Simulation summary

near-interfacial O vacancy in the Al2O3/GaAs(001) heterostructure (As-terminated substrate), 2.5 Å into amorphous Al2O3 from interface 1, the upper As-terminated GaAs(001) face against Al2O3, site bonded to 3 Al by HSE06 hybrid DFT (remark: one site in one model; one charge is only metastable; a lower structure may be missing; this method missed its lab check) -> transition level above valence band of GaAs (+2/+1) -0.31 eV, transition level below conduction band of GaAs (+2/+1) 1.56 eV, transition level above valence band of amorphous Al2O3 (+2/+1) 3.63 eV, transition level below conduction band of amorphous Al2O3 (+2/+1) 1.81 eV, transition level above valence band of GaAs (+2/0) -0.50 eV, transition level below conduction band of GaAs (+2/0) 1.75 eV
H interstitial near where HfO2 meets the (110) face of GaAs, 1.9 Å into the GaAs from interface 2, the lower (110) face of GaAs against HfO2, bonded to 1 As + 1 Ga at charge +1, bonded to 1 Ga at charge -1 by r2SCAN meta-GGA (remark: one site in one model; one charge is only metastable; includes a wider rearrangement of the stack; not converged with the cell's size; the same calculation in HSE06 missed its lab check) -> transition level above valence band of GaAs (0/-1) -0.24 eV